Calculated properties

With r2SCAN, we obtain for the C interstitial at the coincidence interface between tetragonal MoSi2(110) and N-terminated TaN(0001) (WC structure) (1 solute per 0.71 nm², 4:9 surface unit cell match, twist angle 0.1°, TaN strain 2.8% and 2.5%) (remark: not checked against measurements; an idealized interface, with no sites tried inside the TaN; the fracture surfaces are metastable; the host has moments that may be an artifact) a bulk-to-free-surface segregation energy of an interstitial solute, bulk MoSi2 to TaN fracture surface (negative ⇒ segregation favoured) of -2.68 eV.